Within r2SCAN shifted to the HSE06 gap, Ba₃AlHO₄ (Pnma, #62) is found to have a refractive index along the a axis at 589 nm of 1.92, a refractive index along the b axis at 589 nm of 1.93 and a refractive index along the c axis at 589 nm of 1.91.
Within r2SCAN+U+rVV10 shifted to the HSE06 gap, RbBiMnI6 (P312) is found to have a n_o(589 nm) of 2.35 and a refractive index along the c axis at 589 nm of 2.25.
C₃HI₂NS (P2₁/c, #14) was studied in r2SCAN+rVV10 shifted to the HSE06 gap, where its principal refractive index at 589 nm (axis nearly normal to the ab plane) equals 1.73, its refractive index for 589 nm light polarised at an angle of 3° to the a-axis equals 2.15 and its refractive index along the b axis at 589 nm equals 2.27.
K₂NaScBi₂ (Ibam, #72) was studied in r2SCAN+rVV10 shifted to the HSE06 gap, where its refractive index along the a axis at 589 nm equals 3.13, its refractive index along the b axis at 589 nm equals 3.21 and its refractive index along the c axis at 589 nm equals 4.03.
Nb₃TeI₃Cl₄ (P3m1, #156) was studied in r2SCAN+rVV10 shifted to the HSE06 gap, where its n_o(589 nm) equals 3.06 and its refractive index along the c axis at 589 nm equals 2.84.
C₂₄H₂₀N₂O₆ (P-1, #2) was studied in r2SCAN+rVV10 shifted to the HSE06 gap, where its index of refraction at 589 nm for light polarized 48° from the c-axis equals 1.51, its refractive index at 589 nm for light polarized at 35° to b equals 1.99 and its refractive index for 589 nm light polarised at an angle of 33° to the a-axis equals 2.11.
Within r2SCAN+rVV10 shifted to the HSE06 gap, Ba₂ZnSnSe₅ (Cmc2₁, #36) is found to have a refractive index along the a axis at 589 nm of 2.98, a refractive index along the b axis at 589 nm of 2.80 and a refractive index along the c axis at 589 nm of 2.71.
Within r2SCAN+rVV10 shifted to the HSE06 gap, C₂₁H₁₂OS₂ (P2/c, #13) is found to have an index of refraction at 589 nm for light polarized 16° from the c-axis of 1.65, a refractive index along the b axis at 589 nm of 2.21 and a refractive index for 589 nm light polarised at an angle of 15° to the a-axis of 2.60.
KPrSiS4 (P21) was studied in r2SCAN+rVV10 shifted to the HSE06 gap, where its principal refractive index at 589 nm (axis nearly normal to the ab plane) equals 2.21, its refractive index along the b axis at 589 nm equals 2.24 and its refractive index for 589 nm light polarised at an angle of 8° to the a-axis equals 2.30.
Li₃UO₄ (I4/mmm, #139) was studied in r2SCAN+U shifted to the HSE06 gap, where its n_o(589 nm) equals 1.94 and its refractive index along the c axis at 589 nm equals 2.06.
Within r2SCAN+U shifted to the HSE06 gap, Ba₂CuMgV₂F₁₄ (C2/c, #15) is found to have a refractive index for 589 nm light polarised at an angle of 45° to the a-axis of 1.56, an index of refraction at 589 nm for light polarized 42° from the c-axis of 1.60 and a refractive index along the b axis at 589 nm of 1.62.
Within r2SCAN+rVV10 shifted to the HSE06 gap, RbAgUSe3 (Cmcm) is found to have a refractive index along the a axis at 589 nm of 2.82, a refractive index along the b axis at 589 nm of 2.35 and a refractive index along the c axis at 589 nm of 2.73.
Within r2SCAN+rVV10 shifted to the HSE06 gap, PrSBr (P2₁/c, #14) is found to have a refractive index nearly perpendicular to (100) at a wavelength of 589 nm of 2.23, an index of refraction at 589 nm for light polarized 3° from the c-axis of 2.36 and a refractive index along the b axis at 589 nm of 2.39.
Within r2SCAN shifted to the HSE06 gap, ZnSnF₆ (R-3, #148) is found to have a n_o(589 nm) of 1.47 and a refractive index along the c axis at 589 nm of 1.48.
Within r2SCAN+U shifted to the HSE06 gap, Mn₁₁Ta₄O₂₁ (P-3c1, #165) is found to have a n_o(589 nm) of 2.15 and a refractive index along the c axis at 589 nm of 2.12.
Within r2SCAN+rVV10 shifted to the HSE06 gap, Li2AgSbSe4 (I-4) is found to have a n_o(589 nm) of 3.03 and a refractive index along the c axis at 589 nm of 3.32.
WMoSe₃S (P-6m2, #187) was studied in r2SCAN shifted to the HSE06 gap + SOC, where its n_o(589 nm) equals 4.81 and its refractive index along the c axis at 589 nm equals 3.32.
Within r2SCAN+rVV10 shifted to the HSE06 gap, CeTe₂Br₂ (C2/m, #12) is found to have an index of refraction at 589 nm for light polarized 56° from the c-axis of 1.05, a refractive index along the b axis at 589 nm of 2.49 and a refractive index for 589 nm light polarised at an angle of 31° to the a-axis of 3.35.
AuS₂O₆F₂ (P-1, #2) was studied in r2SCAN+rVV10 shifted to the HSE06 gap, where its index of refraction at 589 nm for light polarized 35° from the c-axis equals 1.58, its refractive index at 589 nm for light polarized at 53° to b equals 1.75 and its refractive index for 589 nm light polarised at an angle of 12° to the a-axis equals 1.95.
NbSeI (R3m) was studied in r2SCAN+rVV10 shifted to the HSE06 gap, where its n_o(589 nm) equals 2.95 and its refractive index along the c axis at 589 nm equals 3.05.
Sr2MgAsP (Cmc21) was studied in r2SCAN+rVV10 shifted to the HSE06 gap, where its refractive index along the a axis at 589 nm equals 3.10, its refractive index along the b axis at 589 nm equals 3.13 and its refractive index along the c axis at 589 nm equals 3.26.
LiAc₂MoO₆ (P2₁/c, #14) was studied in r2SCAN+U shifted to the HSE06 gap, where its principal refractive index at 589 nm (axis nearly normal to the ab plane) equals 1.88, its refractive index for 589 nm light polarised at an angle of 8° to the a-axis equals 2.09 and its refractive index along the b axis at 589 nm equals 2.16.
Li₆MnFe(CO₃)₂(PO₄)₂ (Pm, #6) was studied in r2SCAN+U shifted to the HSE06 gap, where its refractive index along the b axis at 589 nm equals 1.60, its refractive index for 589 nm light polarised at an angle of 34° to the a-axis equals 1.67 and its index of refraction at 589 nm for light polarized 27° from the c-axis equals 1.69.
Ho₂SiI₂ (R-3m, #166) was studied in r2SCAN+rVV10 shifted to the HSE06 gap, where its n_o(589 nm) equals 1.84 and its refractive index along the c axis at 589 nm equals 3.29.
Sr₃CoSb₂O₉ (C2/m, #12) was studied in r2SCAN+U shifted to the HSE06 gap, where its index of refraction at 589 nm for light polarized 4° from the c-axis equals 2.01, its refractive index nearly perpendicular to (100) at a wavelength of 589 nm equals 2.02 and its refractive index along the b axis at 589 nm equals 2.03.
Within r2SCAN shifted to the HSE06 gap, K₃(AsF₆)Cl₂ (C2/m, #12) is found to have a refractive index along the b axis at 589 nm of 1.45, a refractive index along the a axis at 589 nm of 1.45 and a refractive index along the c axis at 589 nm of 1.46.
Within r2SCAN+U shifted to the HSE06 gap, NaCaMn2(HPO4)2(PO4) (C2/c) is found to have a refractive index for 589 nm light polarised at an angle of 57° to the a-axis of 1.63, an index of refraction at 589 nm for light polarized 31° from the c-axis of 1.65 and a refractive index along the b axis at 589 nm of 1.67.
Within r2SCAN shifted to the HSE06 gap, KNaGdNbO₅ (P4/nmm, #129) is found to have a n_o(589 nm) of 1.91 and a refractive index along the c axis at 589 nm of 1.90.
Within r2SCAN+rVV10 shifted to the HSE06 gap, C₁₃H₁₅N₃S (Cc, #9) is found to have a refractive index for 589 nm light polarised at an angle of 46° to the a-axis of 1.82, a refractive index along the b axis at 589 nm of 1.91 and an index of refraction at 589 nm for light polarized 23° from the c-axis of 1.97.
Within r2SCAN shifted to the HSE06 gap, K2U3N6 (C2/m) is found to have a RI (λ = 589 nm, ⊥ ab plane) of 2.02, a refractive index along the b axis at 589 nm of 2.64 and a refractive index along the a axis at 589 nm of 2.68.
Ti5O9 (P-1) was studied in r2SCAN+U shifted to the HSE06 gap, where its refractive index for 589 nm light polarised at an angle of 53° to the a-axis equals 1.05, its refractive index at 589 nm for light polarized at 20° to b equals 2.15 and its refractive index for 589 nm light polarised at an angle of 52° to the a-axis equals 2.44.
Within r2SCAN+rVV10 shifted to the HSE06 gap, C₇H₄O₂SZn (C2/c, #15) is found to have a principal refractive index at 589 nm (axis nearly normal to the ab plane) of 1.67, a refractive index along the b axis at 589 nm of 2.01 and a refractive index for 589 nm light polarised at an angle of 7° to the a-axis of 2.05.